First-principles data

When an H atom (of a hydroxyl; nearest O at 0.968 and 2.88 Å; its O has Zn at 2.03 Å (which has 4 O), Zn at 2.05 Å (4 O), In at 2.47 Å (6 O)) at interstitial H (charge +1; as a hydroxyl; nearest metals Zn at 2.5 Å, Zn at 2.5 Å, In at 2.8 Å, Zn at 3.4 Å and In at 3.5 Å) in amorphous InGaZnO4 of low density (5.53 g/cm³) is calculated with HSE06 on r²SCAN geometries (remark: such values missed their lab check, which had only other elements; a learned potential made the glass), the quadrupole coupling C_Q of ²H is 0.304 MHz and the field-gradient asymmetry η is 0.02. We ran LAK on r²SCAN geometries on an H atom (of a hydroxyl; nearest O at 1.012 and 1.49 Å; its O has Ga at 1.94 Å (which has 5 O), In at 2.33 Å (6 O), In at 2.62 Å (4 O)) at interstitial H (charge -1; as a hydroxyl; nearest metals Ga at 2.4 Å, In at 2.5 Å, Ga at 2.6 Å, In at 2.6 Å and In at 2.7 Å) in amorphous In-Ga oxide (In:Ga = 2:1) (remark: such values missed their lab check, which had only other elements; a learned potential made the glass; metals trap two of the electrons, and in HSE06 such forms are almost never as stable as charge +1) and found that its quadrupole coupling C_Q of ²H is 0.151 MHz and its field-gradient asymmetry η is 0.13. We ran DFT-r2SCAN on an H atom (of a hydroxyl; nearest O at 0.978 and 2.04 Å; its O has Ga at 2.07 Å (which has 5 O), In at 2.23 Å (6 O), In at 2.25 Å (5 O)) at interstitial H (charge +1; as a hydroxyl; nearest metals Ga at 2.5 Å, In at 2.7 Å, Zn at 2.7 Å, In at 2.9 Å and Ga at 2.9 Å) in amorphous oxide with a metal composition of In:Ga:Zn = 1:2:1 (remark: such values missed their lab check, which had only other elements; a learned potential made the glass) and found that its quadrupole coupling C_Q of ²H is 0.257 MHz and its field-gradient asymmetry η is 0.05. When an H atom (neighbours Ga at 1.68 Å (which has 3 O), Ga at 1.89 Å (4 O); nearest O at 2.67 and 2.71 Å) at an O vacancy holding one H (charge -1; as H on metal; the missing O was bonded to 1 In and 2 Ga; nearest metals Ga at 1.8 Å, Ga at 2.0 Å, Ga at 2.8 Å, In at 3.0 Å and Zn at 3.3 Å) in amorphous oxide with a metal composition of In:Ga:Zn = 1:3:2 is calculated with HSE06 on r²SCAN geometries (remark: such values missed their lab check, which had only other elements; a learned potential made the glass; metals trap two of the electrons, and in HSE06 such forms are almost never as stable as charge +1; includes a lasting rearrangement of the glass), the quadrupole coupling C_Q of ²H is 0.073 MHz and the field-gradient asymmetry η is 0.18. We ran LAK on r²SCAN geometries on an H atom (neighbours Ga at 1.64 Å (which has 4 O), Ga at 1.85 Å (4 O); nearest O at 2.54 and 2.62 Å) at an O vacancy holding one H (charge +1; as H on metal; the missing O was bonded to 3 Ga; nearest metals Ga at 1.8 Å, Ga at 1.8 Å, Ga at 2.6 Å, Ga at 3.1 Å and Ga at 3.4 Å) in amorphous-phase Ga₂O₃ (remark: such values missed their lab check, which had only other elements; a learned potential made the glass) and found that its quadrupole coupling C_Q of ²H is 0.084 MHz and its field-gradient asymmetry η is 0.17. When an H atom (of a hydroxyl; nearest O at 0.986 and 1.80 Å; its O has In at 2.22 Å (which has 5 O), In at 2.30 Å (6 O), In at 2.45 Å (6 O)) at interstitial H (charge +1; as a hydroxyl; nearest metals In at 2.6 Å, Ga at 2.6 Å, In at 2.6 Å, Ga at 2.6 Å and In at 2.9 Å) in amorphous oxide with a metal composition of In:Ga:Zn = 2:1:1 is calculated with DFT-r2SCAN (remark: such values missed their lab check, which had only other elements; a learned potential made the glass; includes a lasting rearrangement of the glass), the quadrupole coupling C_Q of ²H is 0.233 MHz and the field-gradient asymmetry η is 0.10. We ran HSE06 on r²SCAN geometries on an H atom (neighbours In at 1.89 Å (which has 5 O), In at 1.97 Å (5 O); nearest O at 2.52 and 2.57 Å) at interstitial H (charge -1; as H on metal; nearest metals In at 1.9 Å, In at 2.0 Å, Ga at 3.0 Å, In at 3.1 Å and In at 3.4 Å) in amorphous indium-gallium oxide (3:1 In:Ga) (remark: such values missed their lab check, which had only other elements; a learned potential made the glass; usually not the lowest form at this charge; includes a lasting rearrangement of the glass) and found that its quadrupole coupling C_Q of ²H is 0.063 MHz and its field-gradient asymmetry η is 0.07. When an H atom (neighbours Zn at 1.79 Å (which has 4 O), In at 1.83 Å (5 O); nearest O at 2.50 and 2.64 Å) at interstitial H (charge -1; as H on metal; nearest metals Zn at 1.8 Å, In at 1.8 Å, Zn at 3.0 Å, Ga at 3.0 Å and In at 3.0 Å) in amorphous oxide with a metal composition of In:Ga:Zn = 2:1:2 is calculated with DFT-r2SCAN (remark: such values missed their lab check, which had only other elements; a learned potential made the glass; usually not the lowest form at this charge; includes a lasting rearrangement of the glass), the quadrupole coupling C_Q of ²H is 0.072 MHz and the field-gradient asymmetry η is 0.07. We ran DFT-r2SCAN on an H atom (neighbours Zn at 1.72 Å (which has 3 O), In at 1.77 Å (4 O); nearest O at 2.58 and 2.66 Å; H at 2.15 Å) at an O vacancy holding two H (charge 0; as two H on metals; the missing O was bonded to 2 In and 2 Zn; nearest metals Zn at 1.8 Å, In at 2.2 Å, In at 2.4 Å, Zn at 3.0 Å and Ga at 3.4 Å) in amorphous oxide with a metal composition of In:Ga:Zn = 1:1:2 (remark: such values missed their lab check, which had only other elements; a learned potential made the glass) and found that its quadrupole coupling C_Q of ²H is 0.084 MHz and its field-gradient asymmetry η is 0.08.